Computed values

Rb$_2$P$_3$N$_3$ [Fmmm, No. 69] by DFT (PBEsol) (remark: doubtful: the cell and its end members may not have kept one structure) => energy of mixing from RbN3 and RbP3 in the I4/mcm structure 141.9 meV/atom